DFT results

Task: estimate the r2SCAN+rVV10 result for TlSnAsF6 (space group P3).
Answer: mean electron effective mass 1.10 m_e

Q: What does r2SCAN give for Ba2Pd6SnSi (space group C2/m)?
A: The states at the Fermi level per eV per atom of its element (Ba 5d) is 0.25, the states at the Fermi level per eV per atom of its element (Pd 4d) is 0.22, the states at the Fermi level per eV per atom of its element (Sn 5s) is 0.042, the states at the Fermi level per eV per atom of its element (Sn 5p) is 0.81 and the states at the Fermi level per eV per atom of its element (Si 3p) is 0.63.

Task: estimate the r2SCAN result for Ba3Ga4Al4 (space group Immm).
Answer: electrons per atom (filled shells, Ba 5p) 5.9, band centre from the Fermi level (filled shells, Ba 5p) -13.50 eV, electrons per atom (filled shells, Ga 4s) 1.2, band centre from the Fermi level (filled shells, Ga 4s) -6.35 eV, electrons per atom (filled shells, Ga 4p) 2.6 and band centre from the Fermi level (filled shells, Ga 4p) -2.22 eV

Q: What does r2SCAN give for SrNiP (space group P63/mmc)?
A: The electrons per atom (filled shells, Ni 3d) is 9.0, the band centre from the Fermi level (filled shells, Ni 3d) is -1.60 eV, the electrons per atom (filled shells, P 3p) is 4.4 and the band centre from the Fermi level (filled shells, P 3p) is -3.11 eV.

Q: What does r2SCAN give for Zr2Rh4Pd2B (space group I4/mmm)?
A: The field gradient Vzz (Zr) is -1.03 ×10²¹ V/m², the field gradient's asymmetry (Zr) is 0.00, the quadrupole coupling size (Zr) is 4.40 MHz, the highest NQR line (Zr) is 1.32 MHz, the field gradient Vzz (Rh) is -4.21 ×10²¹ V/m² and the field gradient's asymmetry (Rh) is 0.28.

Q: What does r2SCAN give for Mg3Hf2TaN6 (space group C2/m)?
A: The formation energy is -1.52 eV/atom.

Q: What does r2SCAN give for Y2Pt2In (space group Cmmm)?
A: The states at Fermi level with spin-orbit coupling is 0.49 per eV per atom.

Task: estimate the r2SCAN result for BaCaZn2In2 (space group P-3m1).
Answer: states at the Fermi level 0.36 per eV per atom

Task: estimate the r2SCAN+U+rVV10 result for BaMnIn2I6 (space group R3).
Answer: mean Bader charge (Ba) 1.50 e, mean Bader charge (Mn) 1.24 e, mean Bader charge (In) 0.65 e and mean Bader charge (I) -0.67 e

Q: What does r2SCAN give for MgZrPt2Zn2 (space group P-3m1)?
A: The reflectance (450 nm) is 52 %, the reflectance (550 nm) is 54 %, the reflectance (633 nm) is 60 % and the reflectance (650 nm) is 61 %.

Task: estimate the r2SCAN result for La3Cu2Ga (space group Cmmm).
Answer: states at the Fermi level per eV per atom of its element (La 5d) 1.15, states at the Fermi level per eV per atom of its element (La 4f) 0.11, states at the Fermi level per eV per atom of its element (Cu 3d) 0.16, states at the Fermi level per eV per atom of its element (Ga 4s) 0.037 and states at the Fermi level per eV per atom of its element (Ga 4p) 0.42

Task: estimate the r2SCAN result for FeNiIr2 (space group I-4m2).
Answer: states at the Fermi level 0.76 per eV per atom